Crystal  Symmetry  Case  Theory  Remark  Result
TiMo4S8Se2  -  sheet  r2SCAN+SOC  doubtful  E_vac − E_VBM 5.91 eV
monoclinic lanthanum orthotantalate  P21/c, monoclinic  K(La) center, 1 in 4  LDA  doubtful: the run may have ended in a false, metastable or unconverged electronic or spin state  net spin magnetic moment per cell 0.000 μ_B; largest on-site spin moment 0.000 μ_B